Calculated properties

| Formula | Symmetry | System | Theory | Hole mass (harmonic mean over directions) [m_e] |
|---|---|---|---|---|
| orthorhombic tantalum pentoxide (Ta$_2$O$_5$) | No. 25 | +2% equibiaxial strain in (001) | RPBE | 1.888 |